formula; space group; functional; remark; ΔH_mix relative to GeSiO4 (P21) and SnSiO4 (P21) [meV/atom]
SnGeSi2O8; P1; SevenNet-0 (machine-learned potential); doubtful: the cell and its end members may not have kept one structure; 0.302